Computed values

crystal; case; theory; remark; BE of occupied level 31 (levels counted from the highest, degeneracies grouped) [eV]; BE of occupied level 32 (levels counted from the highest, degeneracies grouped) [eV]; BE of occupied level 33 (levels counted from the highest, degeneracies grouped) [eV]; BE of occupied level 34 (levels counted from the highest, degeneracies grouped) [eV]; BE of occupied level 35 (levels counted from the highest, degeneracies grouped) [eV]; BE of occupied level 36 (levels counted from the highest, degeneracies grouped) [eV]
gaseous Ni(OH)(Me-amd); name: (N,N'-dimethylacetamidinato)(hydroxo)nickel; G0W0@ωB97X-D3(BJ)//ωB97X-D3(BJ); not checked against measurements; 16.6; 17.5; 21.3; 23.2; 23.9; 26.6